Calculated properties

r²SCAN run on Y3Ga4Al7 (C2/m, No. 12) finished: optical reflectivity R at 450 nm = 63 %, optical reflectivity R at 550 nm = 64 %, optical reflectivity R at 633 nm = 64 %, optical reflectivity R at 650 nm = 63 %
r²SCAN run on PaCu2Sn (P6_3/mmc, No. 194) finished: Pa spin moment magnitude (with SOC) = 0.43 μB